Simulation summary

## Hf4BN2 (C2/m)
DFT (r2SCAN) results
bulk modulus: 191 GPa

## Fe6Ti4O15 (P-1)
r²SCAN+U results
bulk modulus: 191 GPa

## beta-GaS (P63/mmc)
DFT (r2SCAN) results
bulk modulus: 24 GPa
experiment: bulk modulus = 37 GPa

## Hf7ZrO16 (P-1)
DFT (r2SCAN) results
bulk modulus: 204 GPa

## InNbS2 (P-6m2)
r²SCAN+rVV10 results
bulk modulus: 62 GPa

## Zr2GeSi3 (C2221)
DFT (r2SCAN) results
bulk modulus: 130 GPa

## Zr2PSe2 (P63mc)
r²SCAN+D4 results
bulk modulus: 44 GPa

## HoVO3 (Pnma)
r²SCAN+U+rVV10 results
bulk modulus: 212 GPa

## CuSn2As3 (Cc)
r²SCAN+rVV10 results
bulk modulus: 66 GPa

## lacunar spinel AlMo4S8 (F-43m)
DFT (r2SCAN) results
bulk modulus: 98 GPa

## Ti2ZnAl (P4/mmm)
DFT (r2SCAN) results
bulk modulus: 116 GPa

## AgGe7Te16 (I-4)
r²SCAN+rVV10 results
bulk modulus: 26 GPa

## NaNi2O4 (P2/m)
DFT (r2SCAN) results
bulk modulus: 99 GPa

## Na3SnSb3 (Cm)
r²SCAN+rVV10 results
bulk modulus: 24 GPa

## Zr4AlC3 (P63/mmc)
DFT (PBEsol) results
bulk modulus: 165 GPa

## (NH4)2C4O6N8·2H2O (P-1)
r²SCAN+rVV10 results
bulk modulus: 22 GPa

## Na32Mn7TiO32 (P1)
r²SCAN+U results
bulk modulus: 59 GPa

## tetragonal zircon BiVO4
r²SCAN+rVV10 results
bulk modulus: 130 GPa
experiment: BiVO4 (C2/c): bulk modulus = 150 GPa

## K2CuVSe4 (Fddd)
DFT (r2SCAN) results
bulk modulus: 21 GPa

## NiPdO2 (R-3m)
DFT (r2SCAN) results
bulk modulus: 198 GPa

## PrNiIn4 (Cmcm)
r²SCAN+rVV10 results
bulk modulus: 78 GPa

## Ba2GeN (Pnma)
DFT (r2SCAN) results
bulk modulus: 37 GPa

## Mo16CoNi31 (Fmm2)
DFT (r2SCAN) results
bulk modulus: 255 GPa

## Li2Cd3O4 (C2/m)
DFT (r2SCAN) results
bulk modulus: 92 GPa